Within r2SCAN+rVV10, a gain peak (mostly the O-H stretch of OH bonded to Si) in the infrared difference spectrum (after less before, reacting groups only, field normal to the surface, 20 cm-1 line width) of the step O-HfI3* + NH3 → O-HfI2(NH2)* + HI (earlier: HfI4 binds at O-H and loses I as HI) on α-cristobalite SiO2(101) with a single-silanol density of 4.9 nm⁻² (1.6 nm² per periodic cell) (remark: not checked against measurements; the product may have lower forms) is found to have a height-matched single-line IR intensity gained per simulation cell of 5.7 km/mol.